DFT results

## ordered Al$_{0.8}$Ga$_{0.2}$N (I$\bar{4}$m2, No. 119)
PET-OMAD-S+D3(BJ) (machine-learned potential) results
bulk modulus K: 199 GPa

## Hf$_3$B$_2$ (P4/mbm, No. 127)
PET-OMat-S (machine-learned potential) results
bulk modulus K: 155 GPa

## ordered ZnSn$_{0.5}$Si$_{0.5}$Sb$_2$ (I$\bar{4}$, No. 82)
PET-OMAD-S (machine-learned potential) results
bulk modulus K: 51 GPa

## CoGa2S4 (P-3m1)
rVV10 results
bulk modulus K: 47 GPa

## BaV$_4$O$_6$ (P4/mmm, No. 123)
r²SCAN results
bulk modulus K: 212 GPa

## Nb3PbC (Cmcm)
PET-OMat-S (machine-learned potential) results
bulk modulus K: 141 GPa

## MgSe2 (C2/c)
PET-OMAD-S (machine-learned potential) results
bulk modulus K: 44 GPa

## HfTa2W8 (C2/m)
PET-MAD-S 1.6 (machine-learned potential) results
bulk modulus K: 203 GPa

## Zr$_3$Pt$_4$P$_4$ (I$\bar{4}$2m, No. 121)
r²SCAN results
bulk modulus K: 128 GPa

## CoPdFe (Imm2, No. 44)
MACE-MPA-0 (machine-learned potential) results
bulk modulus K: 158 GPa

## Mg$_3$IrAu$_2$ (P4/mmm, No. 123)
PET-OMat-S (machine-learned potential) results
bulk modulus K: 94 GPa

## ordered Ge$_{0.5}$Sn$_{0.5}$Te (P4/mmm, No. 123)
r²SCAN results
bulk modulus K: 48 GPa